DFT results

PBE gives ordered Ga0.2Al0.8As0.8Sb0.2 in #160 (-2.4% equibiaxial strain in (0001), other strain components zero) (remark: doubtful: the gap is so narrow that the bands may be inverted) a directionally averaged hole effective mass (harmonic mean) of 0.243 m₀. r2SCAN gives maricite NaMnPO4 in #62 (-1.5% equibiaxial strain in (100), other strain components zero) (remark: not the ground state; doubtful) a directionally averaged hole effective mass (harmonic mean) of 5.663 m₀. PBEsol predicts that ordered Sc0.5Al0.5N in #8 (+3% uniaxial strain parallel to [001]) (remark: doubtful) has a directionally averaged hole effective mass (harmonic mean) of 2.551 m₀. PBEsol predicts that ordered Ga0.5Al0.5BN2 in #8 (biaxially strained by +2.4% in the (001) plane) has a directionally averaged hole effective mass (harmonic mean) of 0.661 m₀, a ΔE vs. the undeformed cell of 14.44 meV atom⁻¹ and a direction-averaged in-plane stress σip (positive for tension) of 11.44 GPa. GLLB-SC gives rock-salt RbI in Fm-3m a directionally averaged hole effective mass (harmonic mean) of 1.411 m₀. PBE predicts that a sheet of MoSSe (+0.75% uniaxial strain in its plane, at right angles to a shortest lattice vector) (remark: doubtful) has a directionally averaged hole effective mass (harmonic mean) of 4.059 m₀. r2SCAN+rVV10 gives InS in #12 (+1% equibiaxial strain in (001), other strain components zero) a directionally averaged hole effective mass (harmonic mean) of 0.386 m₀, a ΔE vs. the undeformed cell of 2.231 meV atom⁻¹ and a direction-averaged in-plane stress σip (positive for tension) of 1.491 GPa. r2SCAN gives MgGeZn2O4 in #156 a directionally averaged hole effective mass (harmonic mean) of 2.668 m₀. RPBE predicts that RbAgS in #129 (fixed RbNaS cell) (remark: doubtful) has a directionally averaged hole effective mass (harmonic mean) of 0.716 m₀. revPBE+D3(BJ) predicts that NaP2BiSe6 in #4 (biaxially strained by -1% in the (001) plane) has a directionally averaged hole effective mass (harmonic mean) of 1.415 m₀. GFN1-xTB (tight binding) gives B2NP in #8 (biaxially strained by -1.5% in the (001) plane) a directionally averaged hole effective mass (harmonic mean) of 0.486 m₀, a ΔE vs. the undeformed cell of 6.543 meV atom⁻¹ and a direction-averaged in-plane stress σip (positive for tension) of -8.087 GPa. GFN1-xTB (tight binding) predicts that B3 AgBr (biaxially strained by +1.5% in the (001) plane) has a directionally averaged hole effective mass (harmonic mean) of 1.328 m₀, a ΔE vs. the undeformed cell of 0.817 meV atom⁻¹ and a direction-averaged in-plane stress σip (positive for tension) of 0.280 GPa. Experimentally, unstrained AgBr (Fm-3m) has a hole mass of 1.1 m_e (polaron mass, cyclotron resonance). PBEsol predicts that In4GaAlN6 in #8 (-3.6% uniaxial strain parallel to [100]) has a directionally averaged hole effective mass (harmonic mean) of 0.210 m₀, a ΔE vs. the undeformed cell of 10.91 meV atom⁻¹ and a tension-positive uniaxial stress of -6.691 GPa. PBE gives CaZn5O6 in P31m a directionally averaged hole effective mass (harmonic mean) of 0.725 m₀. r2SCAN gives zinc-blende CdSe in #216 a directionally averaged hole effective mass (harmonic mean) of 0.226 m₀, an arithmetic mean of the Voigt and Reuss shear moduli of 15.09 GPa, a Young's modulus E in the Hill approximation of 41.26 GPa, a C11 of 63.09 GPa and a C12 of 46.43 GPa. Experimentally, CdSe (F-43m) has a Young's modulus of 53 GPa (film, on GaSb (211)B substrate, nanoindentation). Experimentally, CdSe (P63mc) has a hole mass of 0.6 m_e and a shear modulus of 15.3 GPa. PBEsol gives ordered In0.25Ga0.25Al0.5N in #111 (-0.8% uniaxial strain parallel to [001]) a directionally averaged hole effective mass (harmonic mean) of 0.487 m₀, a ΔE vs. the undeformed cell of 0.347 meV atom⁻¹ and a tension-positive uniaxial stress of -1.090 GPa. PBEsol gives Ca2ZrHfO6 in Fm-3m (on the lattice of Sr2ZrHfO6) (remark: doubtful) a directionally averaged hole effective mass (harmonic mean) of 1.277 m₀. PBEsol predicts that CuReO4 in #227 has a directionally averaged hole effective mass (harmonic mean) of 3.373 m₀. vdW-DF-C09 gives Pb3ZrTi2O9 in #25 (biaxially strained by +2% in the (010) plane) a directionally averaged hole effective mass (harmonic mean) of 0.488 m₀, a ΔE vs. the undeformed cell of 6.473 meV atom⁻¹ and a direction-averaged in-plane stress σip (positive for tension) of 3.696 GPa. mBJ predicts that Y2ScAlO6 in #123 has a directionally averaged hole effective mass (harmonic mean) of 1.191 m₀. LDA predicts that ordered PbS0.5Se0.5 in #38 has a directionally averaged hole effective mass (harmonic mean) of 0.159 m₀. r2SCAN predicts that HgNI in P21/c (at 4 GPa) has a directionally averaged hole effective mass (harmonic mean) of 0.358 m₀. PBE+D3 predicts that MgO in #225 has a directionally averaged hole effective mass (harmonic mean) of 0.861 m₀. PBEsol+D3 gives ordered Hg0.2Zn0.8Se0.8Te0.2 in #44 (biaxially strained by -2.4% in the (001) plane) a directionally averaged hole effective mass (harmonic mean) of 0.163 m₀, a ΔE vs. the undeformed cell of 5.594 meV atom⁻¹ and a direction-averaged in-plane stress σip (positive for tension) of -1.560 GPa.